At the PET-MAD-S 1.6 (machine-learned potential) level, the PbN3Br (010) surface (space group Pnma, no. 62) (8.4 Å film) shows a γ_surf of 0.17 J m⁻².
According to HSE06, the (010) surface of RuIrCo3 (space group Imm2) (5.3 Å film) (remark: doubtful: it includes the strain energy of another functional's geometry) has a γ_surf of 1.94 J m⁻².
According to r2SCAN+D3(BJ)+SOC, the AgAuPdCa (100) surface (space group I-4m2, no. 119) (8.3 Å film) (remark: doubtful: it includes the strain energy of another functional's geometry) has a γ_surf of 1.25 J m⁻².
At the HSE06 level, the (100) surface of Co2Ge (space group Pnma) (4.9 Å film) (remark: doubtful: it includes the strain energy of another functional's geometry) shows a γ_surf of 0.65 J m⁻².
At the PBEsol level, the (100) surface of Cd2Hg2ZnSe5 (space group I-4m2) (6.4 Å film) shows a γ_surf of 0.32 J m⁻².
According to PBEsol, the (001) surface of YZn2Ge2 (space group Cmcm) (7.9 Å film) has a γ_surf of 1.15 J m⁻².
According to LDA, the Al4RhRu3 (100) surface (space group I4/mmm, no. 139) (4.2 Å film) (remark: doubtful: it includes the strain energy of another functional's geometry) has a γ_surf of 2.92 J m⁻².
According to MACE-MPA-0 (machine-learned potential), the Ga2ZnSr (001) surface (space group Cmcm, no. 63) (6.7 Å film) has a γ_surf of 0.45 J m⁻².